Relaxed structures from a DFT study of gaseous GaMe2(iPr-amd); name: (N,N'-diisopropylacetamidinato)dimethylgallium

They can include metastable forms and fragments. An ion may have rearranged or come apart. Learned potentials proposed many of the starting structures.

The neutral form of GaMe2(iPr-amd) (10 C, 1 Ga, 23 H and 2 N atoms, singlet), relaxed in ωB97X-D3(BJ):
36
pbc="F F F"
Ga 0.62 -1.114 0.675
C 1.455 -2.474 -0.485
H 0.984 -3.462 -0.35
H 2.528 -2.592 -0.26
H 1.359 -2.193 -1.545
C 0.583 -1.172 2.647
H 0.027 -0.311 3.051
H 0.1 -2.092 3.014
H 1.602 -1.148 3.068
C -2.883 -1.84 0.42
C -2.402 -0.75 -0.537
C -2.408 -1.239 -1.989
N -1.073 -0.346 -0.125
C -0.462 0.791 -0.43
C -1.104 1.965 -1.119
N 0.809 0.762 -0.053
C 1.727 1.883 -0.083
C 1.642 2.694 1.214
C 3.14 1.344 -0.309
H -2.211 -2.713 0.365
H -3.901 -2.175 0.166
H -2.879 -1.474 1.458
H -3.097 0.107 -0.451
H -3.415 -1.563 -2.299
H -2.076 -0.444 -2.676
H -1.718 -2.091 -2.101
H -0.645 2.111 -2.109
H -2.182 1.819 -1.254
H -0.943 2.886 -0.539
H 1.475 2.546 -0.931
H 0.624 3.086 1.371
H 2.342 3.546 1.202
H 1.888 2.051 2.075
H 3.42 0.667 0.515
H 3.878 2.161 -0.346
H 3.194 0.774 -1.248

The cation of GaMe2(iPr-amd) (10 C, 1 Ga, 23 H and 2 N atoms, charge +1, doublet), relaxed in ωB97X-D3(BJ):
36
pbc="F F F"
Ga 0.979 -0.891 0.851
C 2.527 -1.177 -0.294
H 2.691 -2.252 -0.467
H 3.439 -0.781 0.18
H 2.404 -0.684 -1.27
C 0.404 -1.404 2.636
H -0.586 -0.989 2.877
H 0.349 -2.5 2.727
H 1.121 -1.048 3.393
C 1.431 2.933 -0.386
C 0.49 2.417 0.715
C 1.127 2.478 2.1
N 0.182 1.029 0.416
C -0.816 0.595 -0.352
C -1.851 1.424 -1.047
N -0.741 -0.739 -0.387
C -1.634 -1.607 -1.132
C -0.973 -1.89 -2.492
C -1.854 -2.881 -0.32
H 2.353 2.333 -0.418
H 1.702 3.976 -0.17
H 0.955 2.896 -1.378
H -0.441 3.006 0.704
H 1.358 3.52 2.363
H 0.453 2.07 2.868
H 2.069 1.906 2.118
H -2.83 1.284 -0.562
H -1.599 2.49 -1.022
H -1.946 1.111 -2.096
H -2.595 -1.093 -1.295
H -0.821 -0.967 -3.071
H -1.621 -2.561 -3.074
H 0.002 -2.381 -2.352
H -0.9 -3.412 -0.167
H -2.536 -3.556 -0.858
H -2.293 -2.658 0.663

The anion of GaMe2(iPr-amd) (10 C, 1 Ga, 23 H and 2 N atoms, charge -1, doublet), relaxed in ωB97X-D3(BJ):
36
pbc="F F F"
Ga 0.487 -1.196 -0.212
C 0.847 -2.69 -1.499
H 0.34 -3.621 -1.187
H 1.928 -2.91 -1.568
H 0.487 -2.424 -2.507
C 1.118 -1.598 1.661
H 0.903 -0.762 2.346
H 0.625 -2.503 2.062
H 2.207 -1.786 1.683
C 3.129 1.002 -1.203
C 1.823 1.599 -0.675
C 1.989 2.049 0.788
N 0.768 0.638 -0.862
C -0.569 0.974 -0.55
C -1.251 2.105 -1.278
N -1.233 -0.26 -0.379
C -2.472 -0.327 0.35
C -3.012 -1.757 0.269
C -2.34 0.116 1.819
H 3.376 0.088 -0.635
H 3.974 1.707 -1.103
H 3.02 0.719 -2.261
H 1.612 2.514 -1.274
H 2.748 2.847 0.891
H 1.025 2.42 1.172
H 2.29 1.193 1.414
H -2.244 2.323 -0.848
H -0.657 3.033 -1.232
H -1.4 1.853 -2.357
H -3.227 0.339 -0.124
H -3.143 -2.056 -0.783
H -3.976 -1.863 0.797
H -2.29 -2.454 0.728
H -1.667 -0.57 2.361
H -3.318 0.133 2.335
H -1.893 1.122 1.863

The neutral form of GaMe(iPr-amd) (9 C, 1 Ga, 20 H and 2 N atoms, doublet), relaxed in ωB97X-D3(BJ):
32
pbc="F F F"
Ga 1.184 -0.059 -1.315
C 0.934 1.25 -2.798
H 0.785 0.736 -3.76
H 1.809 1.911 -2.895
H 0.045 1.865 -2.583
C 2.069 2.648 0.85
C 1.16 1.617 1.518
C 1.898 0.854 2.622
N 0.668 0.718 0.492
C -0.44 -0.008 0.535
C -1.431 -0.015 1.669
N -0.577 -0.735 -0.566
C -1.621 -1.707 -0.821
C -1.886 -1.749 -2.326
C -1.234 -3.089 -0.285
H 2.461 3.369 1.583
H 2.926 2.143 0.373
H 1.523 3.2 0.069
H 0.311 2.161 1.972
H 1.234 0.122 3.109
H 2.749 0.302 2.193
H 2.28 1.54 3.396
H -2.442 0.193 1.29
H -1.452 -1.009 2.141
H -1.181 0.729 2.434
H -2.553 -1.387 -0.319
H -2.68 -2.471 -2.572
H -0.97 -2.052 -2.861
H -2.182 -0.756 -2.696
H -0.309 -3.435 -0.773
H -1.049 -3.058 0.8
H -2.028 -3.829 -0.478

The cation of GaMe(iPr-amd) (9 C, 1 Ga, 20 H and 2 N atoms, charge +1, singlet), relaxed in ωB97X-D3(BJ):
32
pbc="F F F"
Ga 0.08 -1.179 -0.893
C 0.133 -2.689 -2.072
H -0.828 -2.767 -2.602
H 0.302 -3.614 -1.502
H 0.934 -2.562 -2.814
C -2.128 -0.84 2.455
C -0.64 -1.1 2.219
C -0.297 -2.584 2.281
N -0.22 -0.596 0.909
C 0.003 0.671 0.545
C -0.059 1.861 1.444
N 0.274 0.723 -0.764
C 0.66 1.899 -1.548
C 0.156 1.708 -2.974
C 2.173 2.112 -1.495
H -2.432 -1.21 3.446
H -2.365 0.233 2.407
H -2.735 -1.36 1.696
H -0.051 -0.575 2.99
H 0.78 -2.751 2.125
H -0.57 -3.007 3.258
H -0.859 -3.143 1.511
H 0.808 2.513 1.274
H -0.965 2.44 1.205
H -0.097 1.569 2.499
H 0.153 2.775 -1.111
H 0.626 0.821 -3.434
H 0.412 2.576 -3.598
H -0.937 1.579 -2.997
H 2.699 1.249 -1.935
H 2.53 2.238 -0.461
H 2.458 3.009 -2.065

The anion of GaMe(iPr-amd) (9 C, 1 Ga, 20 H and 2 N atoms, charge -1, singlet), relaxed in ωB97X-D3(BJ):
32
pbc="F F F"
Ga 1.467 -0.259 -1.39
C 0.843 1.26 -2.672
H 0.623 0.853 -3.679
H 1.644 2.016 -2.794
H -0.064 1.766 -2.291
C 2.116 2.638 0.886
C 1.154 1.606 1.482
C 1.849 0.788 2.582
N 0.685 0.767 0.41
C -0.425 0.054 0.424
C -1.414 0.042 1.578
N -0.582 -0.681 -0.664
C -1.613 -1.671 -0.84
C -1.884 -1.815 -2.341
C -1.205 -3.024 -0.234
H 2.518 3.316 1.659
H 2.956 2.117 0.399
H 1.604 3.232 0.114
H 0.316 2.166 1.951
H 1.148 0.072 3.042
H 2.672 0.207 2.135
H 2.256 1.436 3.379
H -2.449 0.09 1.207
H -1.313 -0.889 2.158
H -1.25 0.887 2.26
H -2.562 -1.354 -0.356
H -2.661 -2.573 -2.546
H -0.955 -2.112 -2.854
H -2.202 -0.849 -2.765
H -0.256 -3.353 -0.688
H -1.039 -2.935 0.852
H -1.976 -3.798 -0.405
